{"formula": "tetragonal perovskite strontium hafnium oxide", "measured": "SrHfO3 (cubic perovskite, Pm-3m): band gap = 6.1 eV", "xc": "HISS", "calculated largest energy gap near the Fermi level [eV]": 6.570, "calculated energy gap between occupied and unoccupied states [eV]": 6.570}
{"formula": "CsRbHCl", "sg": "R3m", "xc": "PBEsol+D3(BJ)", "shear modulus (VRH average) [GPa]": 8.19, "Hill Young's modulus E_H [GPa]": 20.65, "C11 [GPa]": 22.89, "C12 [GPa]": 7.80, "C13 [GPa]": 11.19}